DFT results

Q: What does BEEF-vdW give for substitutional W on the Ta site (next to 4 As and 2 P) in Nb3Ta3AsP5 (P1) (1-in-12 replacement)?
A: The ΔE_sub is 1.0 eV.

Task: estimate the PBEsol result for the (010) surface of KTlO (C2/m) (3.6 Å film).
Answer: ionization energy 4.2 eV

Q: What does PBEsol give for Re substituting for In in InBi (P4/nmm) (6.25% Re)?
A: The average bond length at the dopant site (12 nearest neighbors) is 3.371 Å and the volume change per atom is -2.565 %.

Task: estimate the r2SCAN result for substitutional Ag on the Ni site in Al5NiFe4 (P4/mmm) (1-in-4 replacement) (remark: doubtful).
Answer: density of states N(E) averaged over approximately EF ± 0.4 eV 0.549 states/eV per atom, spin polarization near the Fermi level -39.96 %, net spin magnetization integrated over the cell 18.81 μB and largest on-site spin moment 2.419 μB

Q: What does r2SCAN+D3(BJ) give for substitutional Na on the Al site in calcium titanate-type magnesium aluminum oxide (1-in-12 replacement) (remark: doubtful: it includes the strain energy of another functional's geometry)?
A: The ΔE_sub is 8.6 eV.

Task: estimate the PBEsol result for substitutional Mn on the Cu site (site 3 of 6) in Cu5NiPt2 (P-4m2) (with 5% manganese).
Answer: density of states N(E) averaged over approximately EF ± 0.4 eV 0.742 states/eV per atom, spin polarization near the Fermi level -7.22 %, net spin magnetization integrated over the cell 5.4 μB and largest on-site spin moment 3.639 μB

Task: estimate the PBEsol result for ordered V2In0.5Ga0.5C (P-6m2).
Answer: min. optical phonon freq. at Γ (imag. as negative) 78.54 cm^-1

Q: What does r2SCAN give for EuHgPb (P63mc)?
A: The net spin moment is 2.3 μB per atom.

Q: What does PBEsol give for the (100) PdIrGe2 surface (Pmn2_1) (3.6 Å thick film)?
A: The density of states N(E) averaged over approximately EF ± 0.2 eV is 0.653 states/eV per atom.

Q: What does HSE06 give for substitutional Os on the Fe site in FeCoScSi2 (I-4m2) (1-in-5 replacement)?
A: The density of states N(E) averaged over approximately EF ± 0.4 eV is 0.322 states/eV per atom.

Task: estimate the r2SCAN result for neutral As on the Zn site in ordered LaCd0.5Zn0.5AsO (P-4m2) (periodic cell with 32 atoms) (remark: doubtful: the moment doesn't fit the electron count, so bands are partly filled on this k-mesh).
Answer: net spin magnetization integrated over the cell 0.778 μB and largest on-site spin moment 0.247 μB

Task: estimate the HSE12 result for Bi4Sn3CdCu4 (P-43m).
Answer: calculated band-gap energy 0.0 eV

Task: estimate the HSE06 result for the (001) surface of TaMo (Pmmm) (11.4 Å film).
Answer: density of states N(E) averaged over approximately EF ± 0.2 eV 0.651 states/eV per atom

Q: What does EAM (force field) give for Au4CuPd3 (Cmmm)?
A: The transverse acoustic velocity vT in polycrystalline form is 1.578 km s⁻¹ and the θD from elastic constants is 213.1 K.

Q: What does PET-OMAD-S (machine-learned potential) give for AuPd2Y2 (P4/mbm) (remark: without LO-TO splitting)?
A: The ω_max(Γ) is 198 cm^-1.

Q: What does PBEsol give for HgMnK2Cl6 (P-1) (remark: not the ground state; doubtful: the gap is so narrow that the bands may be inverted)?
A: The hole eff. mass (directional harmonic avg.) is 0.690 mₑ.

Task: estimate the LDA result for the neutral As vacancy (next to 2 Al and 2 In) in ordered In0.25Al0.75P0.5As0.5 (Amm2) (32 atoms per supercell, pure elements as reference) (remark: doubtful: it includes the strain energy of another functional's geometry).
Answer: E_form 2.8 eV

Task: estimate the r2SCAN result for the (010) Zn2Ni4Y2La surface (C2/m) (6.2 Å thick film).
Answer: average nearest-neighbor distance 2.491 Å, distance between the top and bottom atomic planes of the slab 4.571 Å and minimum atomic pair distance r_min 2.352 Å

Q: What does WC give for the (11-20) NiBa2Ge surface (R3m) (6.4 Å thick film)?
A: The vacuum work function is 1.6 eV.

Q: What does r2SCAN give for ordered Mg0.25Cd0.75B2 (P6/mmm)?
A: The ρ is 5.779 g/cm3, the average nearest-neighbor distance is 2.075 Å, the cell length a is 6.261 Å, the length of lattice vector c is 3.793 Å, the average distance from Mg to its 12 nearest neighbors is 2.614 Å and the average distance from Cd to its 12 nearest neighbors is 2.622 Å.

Task: estimate the HLE17 result for substitutional Ru on the Ca site in scheelite calcium tungsten oxide (with 10% ruthenium).
Answer: net spin magnetization integrated over the cell 4 μB and largest on-site spin moment 3.456 μB

Q: What does r2SCAN give for neutral C on the N site (site 3 of 3) in Zr2Hf4CN5 (C2/m) (periodic cell with 36 atoms)?
A: The average nearest-neighbor outward relaxation at the defect site is -0.027 Å and the largest displacement magnitude among host-lattice atoms is 0.033 Å.

Q: What does EAM (force field) give for TaWCo4 (P-3m1)?
A: The V/N is 13 Å³/atom.

Q: What does r2SCAN+rVV10 give for a neutral C vacancy in Mn4AuC2As (P-6m2) (32-atom cell, from the pure elements)?
A: The E_form is 0.6 eV.